| compound | space group | functional | mean imaginary dielectric constant ε₂ due to interband transitions at wavelengths of 800 to 2500 nm |
|---|---|---|---|
| Nd$_{2}$Zn$_{5}$Pb | Cmcm, orthorhombic | r2SCAN | 38 |
| Pd$_{4}$Ag$_{3}$Au$_{4}$ | Immm, orthorhombic | r2SCAN | 28 |
| TiNiC | P-62m, hexagonal | r2SCAN | 35 |
| Pd9Au2Sb | P4/mmm | r2SCAN | 61 |
| Ru$_{2}$TiIn | P4/mmm, tetragonal | r2SCAN | 16 |
| MgRhCuAu | Pmmm, orthorhombic | r2SCAN | 28 |
| L10 CuAu | P4/mmm | r2SCAN | 6.4 |
| Y$_{2}$Ir$_{3}$Ge$_{4}$ | Cmce, orthorhombic | r2SCAN | 30 |